Calculated properties

With r2SCAN meta-GGA, we obtain for Pb8Cd2SeS5Te4 [#8] a cell volume per atom of 28.7 Å^3/atom.